DFT results

## CaTaIr (P4/nmm)
r2SCAN results
ε_2^inter(3 eV): 6.1
ε_2^inter(5 eV): 9.2

## Ca2Rh (I4/mmm)
r2SCAN+rVV10 results
ε_2^inter(0.5 eV): 23
ε_2^inter(0.75 eV): 27
ε_2^inter(1 eV): 20
ε_2^inter(1.25 eV): 15
ε_2^inter(1.5 eV): 15
ε_2^inter(2 eV): 7.0